DFT results

Compound, Symmetry, Case, experiment, Theory, Remark, Result
tetragonal Cu₂BeTiSe₄, P4̄2m, temperature: 300, -, Boltzmann equation in r2SCAN, -, "κl,avg at T = 300 K (r²SCAN) 6 W/(m K); lattice contribution to the thermal conductivity along the least conducting axis at 300 K, calculated by solving the BTE with the r²SCAN functional 5.42 W/(m K); anisotropy factor κ_lat(max)/κ_lat(min) at T = 300 K from the BTE with the r2SCAN meta-GGA 1.32; average phonon linewidth-to-frequency ratio at 300 K from the Boltzmann transport equation with r2SCAN 1.34 %; off-diagonal fraction κOD/κL at 300 K (BTE, r2SCAN) 0.90 %"
triclinic K₂SiS₄, P1̄, temperature: 300, -, Boltzmann equation in r2SCAN, -, "κl,avg at T = 300 K (r²SCAN) 0.49 W/(m K); lattice contribution to the thermal conductivity along the least conducting axis at 300 K, calculated by solving the BTE with the r²SCAN functional 0.39 W/(m K); anisotropy factor κ_lat(max)/κ_lat(min) at T = 300 K from the BTE with the r2SCAN meta-GGA 1.52; average phonon linewidth-to-frequency ratio at 300 K from the Boltzmann transport equation with r2SCAN 7.03 %; off-diagonal fraction κOD/κL at 300 K (BTE, r2SCAN) 34.35 %"
trigonal CsKPdC₂, P3m1, temperature: 300, -, Boltzmann equation in r2SCAN, -, "κl,avg at T = 300 K (r²SCAN) 3.19 W/(m K); lattice contribution to the thermal conductivity along the least conducting axis at 300 K, calculated by solving the BTE with the r²SCAN functional 0.71 W/(m K); anisotropy factor κ_lat(max)/κ_lat(min) at T = 300 K from the BTE with the r2SCAN meta-GGA 11.56; average phonon linewidth-to-frequency ratio at 300 K from the Boltzmann transport equation with r2SCAN 6.64 %; off-diagonal fraction κOD/κL at 300 K (BTE, r2SCAN) 5.59 %"
triclinic Cs₆K₄Pd₃Pt₂C₁₀, P1, temperature: 300, -, Boltzmann equation in r2SCAN, -, "κl,avg at T = 300 K (r²SCAN) 2.36 W/(m K); lattice contribution to the thermal conductivity along the least conducting axis at 300 K, calculated by solving the BTE with the r²SCAN functional 0.52 W/(m K); anisotropy factor κ_lat(max)/κ_lat(min) at T = 300 K from the BTE with the r2SCAN meta-GGA 11.46; average phonon linewidth-to-frequency ratio at 300 K from the Boltzmann transport equation with r2SCAN 5.01 %; off-diagonal fraction κOD/κL at 300 K (BTE, r2SCAN) 23.80 %"
tetragonal Ca₃CdO₄, I4/mmm, temperature: 300, -, Boltzmann equation in r2SCAN, -, "κl,avg at T = 300 K (r²SCAN) 12.7 W/(m K); lattice contribution to the thermal conductivity along the least conducting axis at 300 K, calculated by solving the BTE with the r²SCAN functional 12.48 W/(m K); anisotropy factor κ_lat(max)/κ_lat(min) at T = 300 K from the BTE with the r2SCAN meta-GGA 1.03; average phonon linewidth-to-frequency ratio at 300 K from the Boltzmann transport equation with r2SCAN 2.30 %; off-diagonal fraction κOD/κL at 300 K (BTE, r2SCAN) 3.00 %"
zircon-type YAsO₄, I4₁/amd, temperature: 300, -, Boltzmann equation in r2SCAN, -, "κl,avg at T = 300 K (r²SCAN) 13.4 W/(m K); lattice contribution to the thermal conductivity along the least conducting axis at 300 K, calculated by solving the BTE with the r²SCAN functional 11.14 W/(m K); anisotropy factor κ_lat(max)/κ_lat(min) at T = 300 K from the BTE with the r2SCAN meta-GGA 1.62; average phonon linewidth-to-frequency ratio at 300 K from the Boltzmann transport equation with r2SCAN 1.22 %; off-diagonal fraction κOD/κL at 300 K (BTE, r2SCAN) 3.31 %"
cubic CoIr₂Se₄, Fd3̄m, temperature: 300, -, Boltzmann equation in r2SCAN, without scattering by spins, "κl,avg at T = 300 K (r²SCAN) 15.9 W/(m K); lattice contribution to the thermal conductivity along the least conducting axis at 300 K, calculated by solving the BTE with the r²SCAN functional 15.87 W/(m K); anisotropy factor κ_lat(max)/κ_lat(min) at T = 300 K from the BTE with the r2SCAN meta-GGA 1.00"
trigonal AlSiCN, P3m1, temperature: 300, -, Boltzmann equation in r2SCAN, -, "κl,avg at T = 300 K (r²SCAN) 288.4 W/(m K); lattice contribution to the thermal conductivity along the least conducting axis at 300 K, calculated by solving the BTE with the r²SCAN functional 227.04 W/(m K); anisotropy factor κ_lat(max)/κ_lat(min) at T = 300 K from the BTE with the r2SCAN meta-GGA 1.41; average phonon linewidth-to-frequency ratio at 300 K from the Boltzmann transport equation with r2SCAN 0.19 %; off-diagonal fraction κOD/κL at 300 K (BTE, r2SCAN) 0.02 %"
orthorhombic Be₂GeO₄, Pnma, temperature: 300, -, Boltzmann equation in r2SCAN, -, "κl,avg at T = 300 K (r²SCAN) 44.6 W/(m K); lattice contribution to the thermal conductivity along the least conducting axis at 300 K, calculated by solving the BTE with the r²SCAN functional 35.85 W/(m K); anisotropy factor κ_lat(max)/κ_lat(min) at T = 300 K from the BTE with the r2SCAN meta-GGA 1.50; average phonon linewidth-to-frequency ratio at 300 K from the Boltzmann transport equation with r2SCAN 0.47 %; off-diagonal fraction κOD/κL at 300 K (BTE, r2SCAN) 0.72 %"
high-temperature BaGeO₃, -, temperature: 300, -, Boltzmann equation in r2SCAN, -, "κl,avg at T = 300 K (r²SCAN) 1.5 W/(m K); lattice contribution to the thermal conductivity along the least conducting axis at 300 K, calculated by solving the BTE with the r²SCAN functional 1.08 W/(m K); anisotropy factor κ_lat(max)/κ_lat(min) at T = 300 K from the BTE with the r2SCAN meta-GGA 1.88; average phonon linewidth-to-frequency ratio at 300 K from the Boltzmann transport equation with r2SCAN 4.22 %; off-diagonal fraction κOD/κL at 300 K (BTE, r2SCAN) 17.46 %"
orthorhombic BaSrGe, Pnma, temperature: 300, -, Boltzmann equation in r2SCAN, -, "κl,avg at T = 300 K (r²SCAN) 0.98 W/(m K); lattice contribution to the thermal conductivity along the least conducting axis at 300 K, calculated by solving the BTE with the r²SCAN functional 0.84 W/(m K); anisotropy factor κ_lat(max)/κ_lat(min) at T = 300 K from the BTE with the r2SCAN meta-GGA 1.28; average phonon linewidth-to-frequency ratio at 300 K from the Boltzmann transport equation with r2SCAN 2.52 %; off-diagonal fraction κOD/κL at 300 K (BTE, r2SCAN) 15.09 %"
cubic MgZn₃S₄, P4̄3m, temperature: 300, -, Boltzmann equation in r2SCAN, -, "κl,avg at T = 300 K (r²SCAN) 18.7 W/(m K); lattice contribution to the thermal conductivity along the least conducting axis at 300 K, calculated by solving the BTE with the r²SCAN functional 18.67 W/(m K); anisotropy factor κ_lat(max)/κ_lat(min) at T = 300 K from the BTE with the r2SCAN meta-GGA 1.00; average phonon linewidth-to-frequency ratio at 300 K from the Boltzmann transport equation with r2SCAN 1.33 %; off-diagonal fraction κOD/κL at 300 K (BTE, r2SCAN) 1.20 %"
Ga3Al5O12, Cm, temperature: 300, -, Boltzmann equation in r2SCAN, -, "κl,avg at T = 300 K (r²SCAN) 18.2 W/(m K); lattice contribution to the thermal conductivity along the least conducting axis at 300 K, calculated by solving the BTE with the r²SCAN functional 12.89 W/(m K); anisotropy factor κ_lat(max)/κ_lat(min) at T = 300 K from the BTE with the r2SCAN meta-GGA 2.00; average phonon linewidth-to-frequency ratio at 300 K from the Boltzmann transport equation with r2SCAN 1.12 %; off-diagonal fraction κOD/κL at 300 K (BTE, r2SCAN) 3.22 %"
rhombohedral LaB₃O₆, R3, temperature: 300, -, Boltzmann equation in r2SCAN, -, "κl,avg at T = 300 K (r²SCAN) 16.1 W/(m K); lattice contribution to the thermal conductivity along the least conducting axis at 300 K, calculated by solving the BTE with the r²SCAN functional 15.76 W/(m K); anisotropy factor κ_lat(max)/κ_lat(min) at T = 300 K from the BTE with the r2SCAN meta-GGA 1.07; average phonon linewidth-to-frequency ratio at 300 K from the Boltzmann transport equation with r2SCAN 0.75 %; off-diagonal fraction κOD/κL at 300 K (BTE, r2SCAN) 1.04 %"
PtSe2, Fd-3m, temperature: 300, "PtSe2 (P-3m1): thermal conductivity 38.9 W/(m K) (in the basal plane, 42 nm thick flake, from Eg mode, optothermal Raman)", Boltzmann equation in r2SCAN, -, "κl,avg at T = 300 K (r²SCAN) 24.5 W/(m K); lattice contribution to the thermal conductivity along the least conducting axis at 300 K, calculated by solving the BTE with the r²SCAN functional 24.51 W/(m K); anisotropy factor κ_lat(max)/κ_lat(min) at T = 300 K from the BTE with the r2SCAN meta-GGA 1.00; average phonon linewidth-to-frequency ratio at 300 K from the Boltzmann transport equation with r2SCAN 0.25 %; off-diagonal fraction κOD/κL at 300 K (BTE, r2SCAN) 0.81 %"
tetragonal Hf₄O₅N₂, I4cm, temperature: 300, -, Boltzmann equation in r2SCAN, -, "κl,avg at T = 300 K (r²SCAN) 6.81 W/(m K); lattice contribution to the thermal conductivity along the least conducting axis at 300 K, calculated by solving the BTE with the r²SCAN functional 6.72 W/(m K); anisotropy factor κ_lat(max)/κ_lat(min) at T = 300 K from the BTE with the r2SCAN meta-GGA 1.04; mean relative phonon linewidth at 300 K (r2SCAN) 2.5 %; off-diagonal fraction κOD/κL at 300 K (BTE, r2SCAN) 13.30 %"
tetragonal MgAl₂SiAs₄, P4̄2m, temperature: 300, -, Boltzmann equation in r2SCAN, -, "κl,avg at T = 300 K (r²SCAN) 37.6 W/(m K); lattice contribution to the thermal conductivity along the least conducting axis at 300 K, calculated by solving the BTE with the r²SCAN functional 36.30 W/(m K); anisotropy factor κ_lat(max)/κ_lat(min) at T = 300 K from the BTE with the r2SCAN meta-GGA 1.11; average phonon linewidth-to-frequency ratio at 300 K from the Boltzmann transport equation with r2SCAN 0.37 %; off-diagonal fraction κOD/κL at 300 K (BTE, r2SCAN) 0.33 %"
orthorhombic ZnAl₂As₂S, Cmc2₁, temperature: 300, -, Boltzmann equation in r2SCAN, -, "κl,avg at T = 300 K (r²SCAN) 18.6 W/(m K); lattice contribution to the thermal conductivity along the least conducting axis at 300 K, calculated by solving the BTE with the r²SCAN functional 17.79 W/(m K); anisotropy factor κ_lat(max)/κ_lat(min) at T = 300 K from the BTE with the r2SCAN meta-GGA 1.09; average phonon linewidth-to-frequency ratio at 300 K from the Boltzmann transport equation with r2SCAN 0.87 %; off-diagonal fraction κOD/κL at 300 K (BTE, r2SCAN) 0.76 %"
trigonal MgBeMo₃O₈, P3m1, temperature: 300, -, Boltzmann equation in r2SCAN, -, "κl,avg at T = 300 K (r²SCAN) 18.1 W/(m K); lattice contribution to the thermal conductivity along the least conducting axis at 300 K, calculated by solving the BTE with the r²SCAN functional 14.23 W/(m K); anisotropy factor κ_lat(max)/κ_lat(min) at T = 300 K from the BTE with the r2SCAN meta-GGA 1.41; average phonon linewidth-to-frequency ratio at 300 K from the Boltzmann transport equation with r2SCAN 0.76 %; off-diagonal fraction κOD/κL at 300 K (BTE, r2SCAN) 1.16 %"
AuInO2, R-3m, temperature: 300, -, Boltzmann equation in r2SCAN, -, "κl,avg at T = 300 K (r²SCAN) 25.4 W/(m K); lattice contribution to the thermal conductivity along the least conducting axis at 300 K, calculated by solving the BTE with the r²SCAN functional 20.47 W/(m K); anisotropy factor κ_lat(max)/κ_lat(min) at T = 300 K from the BTE with the r2SCAN meta-GGA 1.73; average phonon linewidth-to-frequency ratio at 300 K from the Boltzmann transport equation with r2SCAN 1.11 %; off-diagonal fraction κOD/κL at 300 K (BTE, r2SCAN) 0.34 %"
Sm3O4F, R-3m, temperature: 300, -, Boltzmann equation in r2SCAN, -, "κl,avg at T = 300 K (r²SCAN) 3.67 W/(m K); lattice contribution to the thermal conductivity along the least conducting axis at 300 K, calculated by solving the BTE with the r²SCAN functional 2.78 W/(m K); anisotropy factor κ_lat(max)/κ_lat(min) at T = 300 K from the BTE with the r2SCAN meta-GGA 1.48; mean relative phonon linewidth at 300 K (r2SCAN) 3.0 %; off-diagonal fraction κOD/κL at 300 K (BTE, r2SCAN) 11.91 %"
half-Heusler ZrNiGe, F4̄3m, temperature: 300, -, Boltzmann equation in r2SCAN, -, "κl,avg at T = 300 K (r²SCAN) 20.5 W/(m K); lattice contribution to the thermal conductivity along the least conducting axis at 300 K, calculated by solving the BTE with the r²SCAN functional 20.52 W/(m K); anisotropy factor κ_lat(max)/κ_lat(min) at T = 300 K from the BTE with the r2SCAN meta-GGA 1.00; average phonon linewidth-to-frequency ratio at 300 K from the Boltzmann transport equation with r2SCAN 0.43 %; off-diagonal fraction κOD/κL at 300 K (BTE, r2SCAN) 0.37 %"
monoclinic CaMg(TeO₃)₂, P2₁/c, temperature: 300, -, Boltzmann equation in r2SCAN, -, "κl,avg at T = 300 K (r²SCAN) 3.98 W/(m K); lattice contribution to the thermal conductivity along the least conducting axis at 300 K, calculated by solving the BTE with the r²SCAN functional 3.65 W/(m K); anisotropy factor κ_lat(max)/κ_lat(min) at T = 300 K from the BTE with the r2SCAN meta-GGA 1.26; average phonon linewidth-to-frequency ratio at 300 K from the Boltzmann transport equation with r2SCAN 2.30 %; off-diagonal fraction κOD/κL at 300 K (BTE, r2SCAN) 9.00 %"
K2MgS2, Ibam, temperature: 300, -, Boltzmann equation in r2SCAN, -, "κl,avg at T = 300 K (r²SCAN) 1.61 W/(m K); lattice contribution to the thermal conductivity along the least conducting axis at 300 K, calculated by solving the BTE with the r²SCAN functional 1.16 W/(m K); anisotropy factor κ_lat(max)/κ_lat(min) at T = 300 K from the BTE with the r2SCAN meta-GGA 1.94; average phonon linewidth-to-frequency ratio at 300 K from the Boltzmann transport equation with r2SCAN 3.67 %; off-diagonal fraction κOD/κL at 300 K (BTE, r2SCAN) 13.23 %"
trigonal LiMgAlF₆, P321, temperature: 300, -, Boltzmann equation in r2SCAN, -, "κl,avg at T = 300 K (r²SCAN) 5.8 W/(m K); lattice contribution to the thermal conductivity along the least conducting axis at 300 K, calculated by solving the BTE with the r²SCAN functional 5.72 W/(m K); anisotropy factor κ_lat(max)/κ_lat(min) at T = 300 K from the BTE with the r2SCAN meta-GGA 1.04; average phonon linewidth-to-frequency ratio at 300 K from the Boltzmann transport equation with r2SCAN 2.00 %; off-diagonal fraction κOD/κL at 300 K (BTE, r2SCAN) 15.00 %"
orthorhombic SnO₂, Pbca, temperature: 300, "SnO2 (P42/mnm): thermal conductivity 30.3 W/(m K) (ceramic, 311 K, 98% SnO2, bulk density 6.62 g/cm3)", Boltzmann equation in r2SCAN, -, "κl,avg at T = 300 K (r²SCAN) 19.35 W/(m K); lattice contribution to the thermal conductivity along the least conducting axis at 300 K, calculated by solving the BTE with the r²SCAN functional 17.99 W/(m K); anisotropy factor κ_lat(max)/κ_lat(min) at T = 300 K from the BTE with the r2SCAN meta-GGA 1.12; mean relative phonon linewidth at 300 K (r2SCAN) 0.8 %; off-diagonal fraction κOD/κL at 300 K (BTE, r2SCAN) 2.00 %"
Heusler Ru₂TiSn, Fm3̄m, temperature: 300, -, Boltzmann equation in r2SCAN, -, "κl,avg at T = 300 K (r²SCAN) 19.8 W/(m K); lattice contribution to the thermal conductivity along the least conducting axis at 300 K, calculated by solving the BTE with the r²SCAN functional 19.81 W/(m K); anisotropy factor κ_lat(max)/κ_lat(min) at T = 300 K from the BTE with the r2SCAN meta-GGA 1.00; average phonon linewidth-to-frequency ratio at 300 K from the Boltzmann transport equation with r2SCAN 0.29 %; off-diagonal fraction κOD/κL at 300 K (BTE, r2SCAN) 0.80 %"
rhombohedral NdGd₃Ge₄O₁₄, R3̄m, temperature: 300, -, Boltzmann equation in r2SCAN, without scattering by spins, "κl,avg at T = 300 K (r²SCAN) 4.4 W/(m K); lattice contribution to the thermal conductivity along the least conducting axis at 300 K, calculated by solving the BTE with the r²SCAN functional 4.24 W/(m K); anisotropy factor κ_lat(max)/κ_lat(min) at T = 300 K from the BTE with the r2SCAN meta-GGA 1.12"
rhombohedral MgHf(BO₃)₂, R3̄, temperature: 300, -, Boltzmann equation in r2SCAN, -, "κl,avg at T = 300 K (r²SCAN) 9.5 W/(m K); lattice contribution to the thermal conductivity along the least conducting axis at 300 K, calculated by solving the BTE with the r²SCAN functional 7.96 W/(m K); anisotropy factor κ_lat(max)/κ_lat(min) at T = 300 K from the BTE with the r2SCAN meta-GGA 1.30; average phonon linewidth-to-frequency ratio at 300 K from the Boltzmann transport equation with r2SCAN 1.18 %; off-diagonal fraction κOD/κL at 300 K (BTE, r2SCAN) 2.77 %"
monoclinic K₂ZnSiS₄, C2/c, temperature: 300, -, Boltzmann equation in r2SCAN, -, "κl,avg at T = 300 K (r²SCAN) 0.75 W/(m K); lattice contribution to the thermal conductivity along the least conducting axis at 300 K, calculated by solving the BTE with the r²SCAN functional 0.36 W/(m K); anisotropy factor κ_lat(max)/κ_lat(min) at T = 300 K from the BTE with the r2SCAN meta-GGA 3.77; average phonon linewidth-to-frequency ratio at 300 K from the Boltzmann transport equation with r2SCAN 7.40 %; off-diagonal fraction κOD/κL at 300 K (BTE, r2SCAN) 28.00 %"
monoclinic La₂RhIrO₆, C2/m, temperature: 300, -, Boltzmann equation in r2SCAN, -, "κl,avg at T = 300 K (r²SCAN) 18.1 W/(m K); lattice contribution to the thermal conductivity along the least conducting axis at 300 K, calculated by solving the BTE with the r²SCAN functional 12.32 W/(m K); anisotropy factor κ_lat(max)/κ_lat(min) at T = 300 K from the BTE with the r2SCAN meta-GGA 2.16; average phonon linewidth-to-frequency ratio at 300 K from the Boltzmann transport equation with r2SCAN 1.02 %; off-diagonal fraction κOD/κL at 300 K (BTE, r2SCAN) 1.35 %"
orthorhombic BaGeSi, Pnma, temperature: 300, -, Boltzmann equation in r2SCAN, -, "κl,avg at T = 300 K (r²SCAN) 1.11 W/(m K); lattice contribution to the thermal conductivity along the least conducting axis at 300 K, calculated by solving the BTE with the r²SCAN functional 1.02 W/(m K); anisotropy factor κ_lat(max)/κ_lat(min) at T = 300 K from the BTE with the r2SCAN meta-GGA 1.18; average phonon linewidth-to-frequency ratio at 300 K from the Boltzmann transport equation with r2SCAN 2.43 %; off-diagonal fraction κOD/κL at 300 K (BTE, r2SCAN) 9.98 %"